Task: estimate the r²SCAN result for Zn<sub>2</sub>Au<sub>6</sub>Mn (C2/m).
Answer: quadrupole coupling size (Zn) 7.56 MHz and highest NQR line (Zn) 2.25 MHz

Task: estimate the r²SCAN result for Sn<sub>4</sub>PtPdLa<sub>2</sub> (Pm).
Answer: elastic constant (C44) 41.9 GPa, elastic constant (C55) 34.8 GPa, elastic constant (C66) 37.0 GPa, elastic constant (C15) -4.7 GPa, elastic constant (C25) 3.8 GPa and elastic constant (C35) -7.0 GPa

Q: What does r²SCAN give for Sn<sub>3</sub>PdBa (I4mm) (remark: metallic, and in good metals electrons carry most of the heat)?
A: The electronic thermal conductivity by Wiedemann Franz at 300 K is 37 W/(m K), the bulk over shear modulus is 2.25, the longitudinal sound speed is 3.67 km/s, the transverse sound speed is 1.94 km/s, the mean sound speed is 2.17 km/s, the Debye temperature is 214 K and the minimum lattice thermal conductivity is 0.46 W/(m K).

Task: estimate the r²SCAN+rVV10 result for SnMnSr<sub>2</sub>Se<sub>5</sub> (Cmc2<sub>1</sub>).
Answer: field gradient Vzz (Mn) 5.18 ×10²¹ V/m², field gradient's asymmetry (Mn) 0.69, quadrupole coupling size (Mn) 41.3 MHz, highest NQR line (Mn) 11.5 MHz, field gradient Vzz (Sn) -6.28 ×10²¹ V/m² and field gradient's asymmetry (Sn) 0.26

Task: estimate the r²SCAN result for VMn<sub>2</sub>Na<sub>2</sub>Se<sub>6</sub> (C2/m).
Answer: site moments (Mn) 3.65 μB and site moments (V) 1.95 μB

Task: estimate the r²SCAN result for InGd<sub>2</sub>SbO<sub>7</sub> (Imma).
Answer: net moment 0.00 μB per atom

Task: estimate the r²SCAN result for GaNi<sub>2</sub>Y<sub>2</sub> (Cmmm).
Answer: nearest neighbours (Ni–Ni) 2.40 Å, nearest neighbours (Ni–Ga) 2.65 Å and nearest neighbours (Y–Ni) 2.80 Å

Q: What does r²SCAN give for ZnPdSrSb<sub>2</sub> (P4/nmm) (remark: metallic, and in good metals electrons carry most of the heat)?
A: The bulk over shear modulus is 3.29, the longitudinal sound speed is 3.65 km/s, the transverse sound speed is 1.70 km/s, the mean sound speed is 1.91 km/s, the Debye temperature is 197 K and the minimum lattice thermal conductivity is 0.47 W/(m K).

Task: estimate the r²SCAN result for Au<sub>8</sub>Ca<sub>3</sub>Sb (R3m).
Answer: plasma frequency 3.10 eV, rms Fermi velocity 4.82 ×10⁵ m/s, resistivity times mean free path 26.7 ×10⁻¹⁶ Ω m², lowest plasma frequency 2.34 eV, highest plasma frequency 3.42 eV and resistivity times mean free path along best axis 23.1 ×10⁻¹⁶ Ω m²

Task: estimate the r²SCAN+rVV10 result for Na2CdBr4 (Cmmm).
Answer: elastic constant (C44) 9.9 GPa, elastic constant (C55) 14.4 GPa and elastic constant (C66) 8.8 GPa

Q: What does r²SCAN give for NASICON CuTi<sub>2</sub>P<sub>3</sub>O<sub>12</sub>?
A: The electron density of states mass is 8.8 m_e, the effective density of conduction states at 300 K is 6.5e+20 per cm³, the distance to the next conduction band is 0.00 eV, the hole mass is 23 m_e, the hole density of states mass is 20 m_e and the effective density of valence states at 300 K is 2.3e+21 per cm³.

Q: What does r²SCAN give for CrV<sub>6</sub>Si (Pm-3)?
A: The electrons per atom (filled shells, V 3d) is 4.0, the band centre from the Fermi level (filled shells, V 3d) is -1.56 eV, the electrons per atom (filled shells, Cr 3d) is 5.1, the band centre from the Fermi level (filled shells, Cr 3d) is -1.84 eV, the electrons per atom (filled shells, Si 3p) is 3.2 and the band centre from the Fermi level (filled shells, Si 3p) is -3.67 eV.

Task: estimate the r²SCAN result for TiCoSn (Pnma).
Answer: resistivity times mean free path along worst axis 35.0 ×10⁻¹⁶ Ω m²

Q: What does r²SCAN give for Sc3Mg2Cu2 (Cmmm)?
A: The mean Bader basin volume (Sc) is 16.2 Å³, the mean Bader basin volume (Mg) is 22.1 Å³ and the mean Bader basin volume (Cu) is 23.5 Å³.

Task: estimate the r²SCAN result for CrV<sub>6</sub>Ge (Pm-3) (remark: metallic, and in good metals electrons carry most of the heat).
Answer: bulk over shear modulus 1.77, longitudinal sound speed 6.80 km/s, transverse sound speed 3.86 km/s, mean sound speed 4.29 km/s, Debye temperature 541 K and minimum lattice thermal conductivity 1.4 W/(m K)

Q: What does r²SCAN+U give for Li2Fe2SiO6 (C222)?
A: The energy above hull is 96 meV/atom and the density is 2.74 g/cm³.

Task: estimate the r²SCAN result for CaCo4Ge6 (I-42m).
Answer: unscreened plasma energy of free electrons 2.67 eV, least unscreened plasma energy over polarisations 1.64 eV, lowest plasmon 18.02 eV, sunlight absorbed by an opaque piece 51 %, daylight through a 10 nm film 17 % and width of hyperbolic range 0.00 eV

Q: What does r²SCAN give for PuLa<sub>6</sub>O<sub>12</sub> (R-3)?
A: The nearest neighbours (Pu–O) is 2.08 Å and the nearest neighbours (La–O) is 2.35 Å.

Q: What does r²SCAN give for IrNbB<sub>3</sub> (Cmcm)?
A: The mean Bader charge (Nb) is 1.48 e, the mean Bader charge (Ir) is -0.28 e and the mean Bader charge (B) is -0.40 e.

Q: What does r²SCAN give for Ir<sub>5</sub>Ti<sub>2</sub>Si (Pbam)?
A: The nearest neighbours (Ir–Si) is 2.47 Å and the nearest neighbours (Ti–Ir) is 2.64 Å.

Task: estimate the r²SCAN result for InAu<sub>2</sub>AgBa (I-4m2).
Answer: nearest neighbours (Au–Au) 2.80 Å, nearest neighbours (Ag–Au) 2.84 Å, nearest neighbours (Au–In) 2.84 Å and nearest neighbours (Ba–Au) 3.45 Å

Q: What does r²SCAN give for GaTiY<sub>2</sub>N (P4/mmm)?
A: The colour CIELAB (L*) is 76, the colour CIELAB (a*) is 1, the colour CIELAB (b*) is 2 and the colour CIELAB (C*) is 2.

Task: estimate the r²SCAN+rVV10 result for LaMgGeBr (R-3m).
Answer: electron mass (in the ab plane) 0.58 m_e and electron mass (along c) 0.67 m_e

Q: What does r²SCAN give for Li2PbO3 (C2/c)?
A: The elastic constant (C46) is -17.1 GPa.